{"formula": "β-cristobalite SiO2", "sg": "I-42d, No. 122", "xc": "DFT-PBEsol", "unit-cell edge length a [angstrom]": 5.002, "lattice constant c [angstrom]": 7.352, "crystal density [g/cm³]": 2.169, "average nearest-neighbor distance [angstrom]": 1.621, "shortest Si–neighbor distance in the first coordination shell [angstrom]": 1.621, "longest center-to-vertex distance in the Si coordination polyhedron [angstrom]": 1.621, "experiment": "a = 5.07, c = 7.17 Å (β-cristobalite); SiO2 (hexagonal quartz-like): density = 2.65 g/cm³"}
{"formula": "LuS", "sg": "Fm-3m", "case": "on the lattice of LaS", "xc": "DFT (r2SCAN)", "average DOS within approximately ±0.2 eV of the Fermi level [states/eV per atom]": 0.613, "mean magnitude of the group velocity on the Fermi surface [10⁵ m/s]": 6.835, "modulus of rigidity (Hill average) [GPa]": 5.66, "VRH Young's modulus [GPa]": 15.33, "elastic stiffness constant C11 [GPa]": 33.62, "elastic stiffness constant C12 [GPa]": 9.68}
{"formula": "Pt2Cu", "sg": "P-3m1", "xc": "SevenNet-l3i5 (machine-learned potential)", "ΔH_f [eV atom⁻¹]": -0.15}
{"formula": "Al2RuNi", "sg": "P4/mmm, No. 123", "xc": "DFT (r2SCAN)", "ΔH_f [eV atom⁻¹]": -0.74}
{"formula": "Ru2CuNi", "sg": "P3m1", "xc": "DFT (LDA)", "V/N [Å³ per atom]": 12.1}
{"formula": "VMoC2", "sg": "P-3m1, No. 164", "xc": "PET-OMAD-S (machine-learned potential)", "modulus of rigidity (Hill average) [GPa]": 216.8, "VRH Young's modulus [GPa]": 530.2, "elastic stiffness constant C11 [GPa]": 548.5, "elastic stiffness constant C12 [GPa]": 147.4, "elastic stiffness constant C13 [GPa]": 198.6, "elastic stiffness constant C33 [GPa]": 715.6}
{"formula": "zinc-blende BeSe", "sg": "F-43m, No. 216", "xc": "WC", "harmonic average of the effective mass of holes over crystal directions [m0]": 0.352}
{"formula": "Mo2Ti", "sg": "I4/mmm, No. 139", "xc": "r2SCAN+rVV10", "average DOS within approximately ±0.2 eV of the Fermi level [states/eV per atom]": 0.762, "mean magnitude of the group velocity on the Fermi surface [10⁵ m/s]": 4.896}